First-principles data

- Nb₄GaC₂ [No. 194], double counting: fixed, bands: pbesol, kelvin: 600: PBEsol+DMFT at 600 K with a fixed double counting, paramagnetic energy gap from paramagnetic DMFT 0.0 eV, m*/m_band (DMFT) 1.09, Sommerfeld constant per formula unit calculated within DMFT 6.0 mJ/(mol K²), largest PM-state long-lived site magnetic moment along one axis calculated with DMFT 0.08 μ_B, largest instantaneous local magnetic moment along one axis from DMFT 1.70 μ_B